First-principles data

CrTiSr2O6 in P4/mmm, No. 123 (-1.5% biaxial strain in the (001) plane) was studied in PBE, where its strain normal to the (001) plane equals 1.130 %.
Within MS2, Ge2Ga2S5 in P-3m1, No. 164 (remark: doubtful: it includes the strain energy of another functional's geometry) is found to have a formation energy of -0.41 eV/atom.